surface-hydroxylated m-HfO2(001) (7.6 OH_br/nm²), surface Hf atom (bonded to 6 O, and to N of the adsorbate; 1.0 Å below the adsorbate-free surface's top heavy atom; one of 2 alike) beside intact adsorbed Hf(NMe2)4, coverage 0.95 per nm² / PBEsol ΔSCF on r²SCAN+rVV10 geometries (remark: its lab check passed, but had no case like this; at best metastable, as a reacted form is lower; less sure for a transition metal in a compound) / Hf 4f7/2 binding energy shift relative to the substrate peak: -0.15 eV